Computed values

r2SCAN with HSE06 band edges gives Cl substituting for O (Cl_O) in K2CdSe2O6 (No. 166) an E_ZPL (electron capture, initial charge +1) of 3.03 eV, a lattice reorganization energy λ (e⁻ capture, initial q = +1) of 1.48 eV, a mean phonon energy ħω for electron capture at q = +1 of 55 meV, a Huang–Rhys factor S (lower bound, electron capture, q = +1) of 27.1, a classical CC-diagram barrier to nonradiative electron trapping by a defect of charge +1 of 0.40 eV and an emission peak energy for radiative electron capture in charge state +1 of 1.54 eV.